DFT results

We ran PBEsol on Sr2NiSi3 (Pmm2) and found that its DOS within ~0.2 eV of EF is 0.403 states/eV per atom, its arithmetic mean of the Voigt and Reuss shear moduli is 46.12 GPa, its Hill-averaged Young's modulus is 113.5 GPa, its isotropically averaged Drude plasma energy is 3.349 eV, its (ρλ)_avg over directions is 22.92 10⁻¹⁶ Ω m² and its Poisson's ratio νH in the Hill approximation is 0.231.
When La2PtCu (#38) is calculated with HISS, the DOS within ~0.2 eV of EF is 0.721 states/eV per atom and the average vF is 4.331 10⁵ m/s.
We ran PBEsol+SOC on NiAs-type AlAs (P63/mmc) and found that its DOS within ~0.2 eV of EF is 0.201 states/eV per atom and its average vF is 6.547 10⁵ m/s.
We ran PBEsol on CsNaCrCl6 (#149) and found that its DOS within ~0.2 eV of EF is 0.826 states/eV per atom, its spin polarisation of the electronic states near the Fermi level is 99.96 %, its C11 is 15.90 GPa, its C12 is 13.75 GPa, its C13 is 9.03 GPa and its C33 is 15.21 GPa.
When CaAl3 (#225) (on the lattice of CaMg3) is calculated with r2SCAN (remark: doubtful), the DOS within ~0.2 eV of EF is 0.643 states/eV per atom and the average vF is 8.257 10⁵ m/s.
When CoCu3Al2 (#65) is calculated with PBEsol, the DOS within ~0.2 eV of EF is 0.613 states/eV per atom, the arithmetic mean of the Voigt and Reuss shear moduli is 60.26 GPa, the Hill-averaged Young's modulus is 160.2 GPa, the Poisson's ratio νH in the Hill approximation is 0.329, the longitudinal acoustic velocity (polycrystalline average) is 5.802 km s⁻¹ and the speed of sound (shear waves, polycrystal) is 2.929 km s⁻¹.
When Pd6Ge2Si (P-62m) is calculated with WC, the DOS within ~0.2 eV of EF is 0.227 states/eV per atom.
When Ru2CoAl4 (R-3m) (+2% uniaxial strain along [11-20]) is calculated with BLYP, the DOS within ~0.2 eV of EF is 0.503 states/eV per atom.
We ran GFN1-xTB (tight binding) on Si3C2 (Cm) (+1.6% biaxial strain in the (001) plane, other dimensions held) and found that its DOS within ~0.2 eV of EF is 0.227 states/eV per atom, its strain energy is 2.225 meV per atom and its avg. in-plane stress (+ = tension) is 1.891 GPa.
We ran HISS on HfRuIrSi2 (#119) and found that its DOS within ~0.2 eV of EF is 0.285 states/eV per atom, its arithmetic mean of the Voigt and Reuss shear moduli is 120.2 GPa, its Hill-averaged Young's modulus is 308.4 GPa, its C11 is 389.9 GPa, its C12 is 166.9 GPa and its C13 is 149.9 GPa.
When CaCu2Au3 (#191) (on the lattice of CaCu2Zn3) is calculated with r2SCAN+SOC, the DOS within ~0.2 eV of EF is 0.319 states/eV per atom.
When YNi3Au2 (#191) is calculated with PBEsol, the DOS within ~0.2 eV of EF is 0.904 states/eV per atom, the arithmetic mean of the Voigt and Reuss shear moduli is 67.40 GPa, the Hill-averaged Young's modulus is 177.2 GPa, the C11 is 245.2 GPa, the C12 is 116.0 GPa and the C13 is 101.0 GPa.
We ran PBEsol on Ag2ZnVTe4 (I-4) and found that its DOS within ~0.2 eV of EF is 0.347 states/eV per atom, its spin polarisation of the electronic states near the Fermi level is 99.91 % and its largest on-site spin moment is 1.222 μB.
When Y2CuZnP2O2 (#115) (on the lattice of Y2CuZnAs2O2) is calculated with r2SCAN, the DOS within ~0.2 eV of EF is 0.197 states/eV per atom.
We ran HSE06 on Ta2V4CN2 (#5) (on the lattice of Ta2Nb4CN2) and found that its DOS within ~0.2 eV of EF is 0.382 states/eV per atom.
We ran r2SCAN on Ti3MoN4 (#187) and found that its DOS within ~0.2 eV of EF is 0.596 states/eV per atom.